Calculated properties

orthorhombic Nb3V2Cr (space group Cmmm, orthorhombic)
functional: LDA (VWN)
remark: doubtful: it includes the strain energy of another functional's geometry
ΔH_mix relative to V5Cr (Cmmm) and Nb5Cr (Cmmm): 36.02 meV atom⁻¹